| Formula | Space group | System | Theory | Remark | Result |
|---|---|---|---|---|---|
| O-terminated TiN(111) (1 ML of O on the sites of the next N layer, with H on one third of the O atoms) | - | O atom (bonded to N, and to Ti of the surface) of intact adsorbed NO, areal coverage of 1.08 per square nanometer | PBEsol ΔSCF on r2SCAN+rVV10 geometries | not checked against measurements; an idealized termination; a bond of the surface opens | O 1s CLS relative to O coordinated to 2 H in an isolated H2O molecule, with the pre-adsorption surface work function added -5.35 eV |
| a-SiO2/a-InGaZnO4 stack | - | O atom (bonded to 1 H at 0.99 Å, 1 Ga at 1.89 Å, 1 In at 2.15 Å and 1 Zn at 2.27 Å; bonded to the added H; 1.4 Å into the amorphous InGaZnO4 from the interface) at an O vacancy with added 2 H (charge +2; 1.0 Å into the amorphous SiO2 from the interface) in a stack | HSE06 ΔSCF | atoms' shifts narrowly missed their lab check; one small model of the interface; includes a wider rearrangement of the stack | O 1s core-level shift (CLS) referenced to the same atom in the defect-free cell 2.07 eV |
| Si(100)-(2×1), with one H on each dimer atom | - | O atom (in O2S; bonded to S) of reacted SO2 (inserted into a surface Si-Si bond), coverage 0.85 per nm² | r2SCAN ΔSCF on r2SCAN+rVV10 geometries | not checked against measurements; other products may be lower | ΔE_B(O 1s) relative to S-bonded O in SO2 gas -4.61 eV; initial-state contribution to the O 1s core-level shift relative to O bonded to S in gas-phase SO2 -2.01 eV; screening term in ΔE_B(O 1s) relative to S-bound O in SO2(g) -2.60 eV |
| amorphous In-Ga-Zn oxide (In:Ga:Zn = 5:1:6) | - | O atom (neighbours Zn at 1.95 Å (which has 4 O), Zn at 1.96 Å (4 O), Zn at 1.98 Å (4 O), In at 2.30 Å (5 O)), defect-free, quenched sample 4 | LAK ΔSCF on r2SCAN geometries | not checked against measurements; a learned potential made the glass | O 1s BE shift vs. mean O BE of the defect-free film 0.30 eV |
| a-InGaZnO4 at a low density of 4.75 g/cm³ | - | O atom (neighbours Ga at 1.82 Å (which has 4 O), Zn at 1.88 Å (3 O), In at 2.54 Å (4 O); 3.37 Å from the defect) at an O vacancy (charge 0; the missing O was bonded to 2 In and 1 Ga; nearest metals In at 1.5 Å, Ga at 1.9 Å, Zn at 3.0 Å, In at 3.1 Å and Ga at 3.4 Å) | LAK ΔSCF on r2SCAN geometries | not checked against measurements; a learned potential made the glass; includes a lasting rearrangement of the glass | O 1s BE shift vs. mean O BE of the defect-free film -0.48 eV |
| bare Mo(110) | - | O atom (in Cl3MoO; bonded to Mo) of the adsorbed product of the step MoOCl4 → MoOCl3* + Cl*, coverage 0.89 per nm² | r2SCAN ΔSCF on r2SCAN+rVV10 geometries | not checked against measurements; the product may have lower forms | BE(O 1s) + Φ(adsorbate-free surface) − BE(O 1s, O bonded to Mo in MoOCl4 gas) -4.97 eV; initial-state contribution to the O 1s core-level shift relative to O bonded to Mo in gas-phase MoOCl4, with the work function of the adsorbate-free surface added -2.18 eV; O 1s BE shift due to final-state effects, referenced to O bound to Mo in MoOCl4 vapor (WF of the adsorbate-free surface added to the BE) -2.79 eV |
| (010)-oriented monoclinic ZrO2 between two (001)-oriented TiN electrodes with O added at an areal density of 5.5 nm⁻² | - | O atom (bonded to 1 Ti at 1.85 Å and 2 Zr at 2.11 to 2.29 Å; 1.1 Å from the defect's centre; 2.0 Å into the monoclinic ZrO2(010) from the electrode's outer plane) at an O vacancy (2.0 Å into the monoclinic ZrO2(010) from the electrode's outer plane) in a stack | LAK ΔSCF on r2SCAN geometries | atoms' shifts narrowly missed their lab check; one small model of the interface; includes a wider rearrangement of the stack; atoms move off their sites; the defect has rebonded away from its first site; the shift's zero is unsure by a few tenths of an eV | O 1s binding energy minus its mean over atoms 3 to 5.5 Å from the metal in monoclinic ZrO2(010) without the defect -0.42 eV |
| monoclinic ZrO2 | P21/c | interstitial H next to interstitial O, charge -1, atom: O with 1 H at 0.97 Å, 3 Zr at 2.19 to 2.38 Å and 6 O at 2.32 to 2.65 Å, part of the defect | PBEsol ΔSCF on r2SCAN geometries | such values missed their lab check | O 1s XPS chemical shift vs. the mean of all oxygen sites in the defect-free crystal 0.73 eV |